Calculated properties

According to LDA, GeSiCSn (Pmm2) (under 15 GPa) has a theoretical electronic band gap of 0.00 eV.
At the LAK level, a nanosheet of ordered CdS0.5Se0.5 shows a harmonic mean of the directional hole effective masses of 0.279 m_0.